{"formula": "ordered CaSn₀.₅Ge₀.₅", "sg": "P2₁/m, No. 11", "xc": "DFT-r2SCAN", "field gradient Vzz (Sn) [×10²¹ V/m²]": -19.8, "field gradient's asymmetry (Sn)": 0.61, "field gradient Vzz (Ge) [×10²¹ V/m²]": -10.2, "field gradient's asymmetry (Ge)": 0.27, "quadrupole coupling size (Ge) [MHz]": 48.5, "highest NQR line (Ge) [MHz]": 8.04}
{"formula": "K₂B₁₂F₁₂ (potassium dodecafluoro-closo-dodecaborate)", "sg": "C2/c, No. 15", "xc": "DFT-r2SCAN", "bulk over shear modulus": 1.86, "longitudinal sound speed [km/s]": 3.57, "transverse sound speed [km/s]": 2.00, "mean sound speed [km/s]": 2.22, "Debye temperature [K]": 283, "minimum lattice thermal conductivity [W/(m K)]": 0.77}
{"formula": "CaCo₃As₂", "sg": "C2/m, No. 12", "xc": "DFT-r2SCAN", "field gradient Vzz (Ca) [×10²¹ V/m²]": -1.31, "field gradient's asymmetry (Ca)": 0.08, "quadrupole coupling size (Ca) [MHz]": 1.29, "highest NQR line (Ca) [MHz]": 0.277}
{"formula": "YSc₂PtAu₂In₃", "sg": "Amm2, No. 38", "xc": "DFT-r2SCAN", "reflectance (450 nm) [%]": 45, "reflectance (550 nm) [%]": 54, "reflectance (633 nm) [%]": 53, "reflectance (650 nm) [%]": 53}
{"formula": "Cu(NH₃)₂Cl₂", "sg": "Cmcm, No. 63", "xc": "r²SCAN+U+rVV10", "quadrupole coupling size (N) [MHz]": 2.06, "highest NQR line (N) [MHz]": 1.55}
{"formula": "BaGdCuSe₃", "sg": "Cmcm, No. 63", "xc": "r²SCAN+rVV10", "gap slope with pressure [meV/GPa]": -24.1, "theoretical gap slope with log volume [eV]": 1.24, "theoretical least direct gap slope with log volume [eV]": 0.10, "log moment slope with log volume": 0.01, "hydrostatic bulk modulus [GPa]": 51.7}
{"formula": "ordered Ta₀.₅Nb₀.₅Au", "sg": "Pmma, No. 51", "xc": "DFT-r2SCAN", "interband ε2 (0.5 eV)": 45, "interband ε2 (0.75 eV)": 33, "interband ε2 (1 eV)": 25, "interband ε2 (1.25 eV)": 27, "interband ε2 (1.5 eV)": 24, "interband ε2 (2 eV)": 23}
{"formula": "Tl6SeS2", "sg": "P31m", "xc": "r²SCAN+rVV10", "distance to the next valence band [eV]": 0.00}
{"formula": "Zr₂FePt₉", "sg": "P4/mmm, No. 123", "xc": "DFT-r2SCAN", "formation energy [eV/atom]": -0.8}
{"formula": "Sr₃Rh₄Ge₄", "sg": "I4̄3m, No. 217", "xc": "DFT-r2SCAN", "formation energy [eV/atom]": -0.8}
{"formula": "SrGaO(BO₃)", "sg": "Pbam, No. 55", "xc": "DFT-r2SCAN", "remark": "elastically unstable", "elastic constant (C11) [GPa]": 108, "elastic constant (C12) [GPa]": 77.7, "elastic constant (C13) [GPa]": 56.9, "elastic constant (C22) [GPa]": 109, "elastic constant (C23) [GPa]": 60.9, "elastic constant (C33) [GPa]": 150}
{"formula": "CaRh₂In₅", "sg": "Immm, No. 71", "xc": "DFT-r2SCAN", "absorption of a small sphere in water (400 to 700 nm) [μm²/μm³]": 21, "absorption of a small sphere in water (700 to 1350 nm) [μm²/μm³]": 5.2}
{"formula": "HfTi₂Ru", "sg": "P4/mmm, No. 123", "xc": "DFT-r2SCAN", "mean Bader basin volume (Hf) [Å³]": 22.2, "mean Bader basin volume (Ti) [Å³]": 11.8, "mean Bader basin volume (Ru) [Å³]": 21.8}
{"formula": "RbCdScCl₆", "sg": "P3̄1c, No. 163", "xc": "r²SCAN+rVV10", "energy above hull [meV/atom]": 25, "cohesive energy [eV/atom]": 3.70, "density [g/cm³]": 2.79}
{"formula": "Sc₂GaB₂", "sg": "Cmmm, No. 65", "xc": "DFT-r2SCAN", "quadrupole coupling size (Ga) [MHz]": 10.1, "highest NQR line (Ga) [MHz]": 5.10, "field gradient Vzz (B) [×10²¹ V/m²]": 0.92, "field gradient's asymmetry (B)": 0.48, "quadrupole coupling size (B) [MHz]": 0.904, "highest NQR line (B) [MHz]": 0.469}
{"formula": "BaAu2In", "sg": "R-3m", "xc": "DFT-r2SCAN", "resistivity times mean free path along worst axis [×10⁻¹⁶ Ω m²]": 44.8}
{"formula": "Cu₂NpO₄", "sg": "C2/m, No. 12", "xc": "DFT-r2SCAN", "states at Fermi level with spin-orbit coupling [per eV per atom]": 0.33}
{"formula": "Ca₂Mg₃Pd₂", "sg": "C2/m, No. 12", "xc": "DFT-r2SCAN", "elastic constant (C46) [GPa]": 0.9}
{"formula": "TlPt₂S₃", "sg": "P3̄m1, No. 164", "xc": "DFT-HSE06", "theoretical least direct gap [eV]": 1.59, "theoretical band gap with spin-orbit coupling [eV]": 1.51, "theoretical least direct gap with spin-orbit coupling [eV]": 1.52}
{"formula": "SiO2", "sg": "P6322", "experiment": "SiO2 (amorphous, fused silica): band gap 9.0 eV (298 K)", "xc": "DFT-HSE06", "theoretical band gap [eV]": 7.3}
{"formula": "Ti₃MnNi₂Ga₃", "sg": "P6̄2m, No. 189", "xc": "DFT-r2SCAN", "magnetisation [T]": 0.065, "spin polarisation at Fermi level [%]": 49}
{"formula": "LiCoFeO₄", "sg": "Imma, No. 74", "xc": "r²SCAN+U", "mean electron effective mass [m_e]": 1.40}
{"formula": "LaIn", "sg": "Pmma, No. 51", "xc": "DFT-r2SCAN", "quadrupole coupling size (In) [MHz]": 130, "highest NQR line (In) [MHz]": 21.6}
{"formula": "ordered Sc₃Hf₁.₅Zr₀.₅", "sg": "P2₁/m, No. 11", "xc": "DFT-r2SCAN", "nearest neighbours (Sc–Hf) [Å]": 2.87, "nearest neighbours (Sc–Zr) [Å]": 2.96, "nearest neighbours (Sc–Sc) [Å]": 3.16}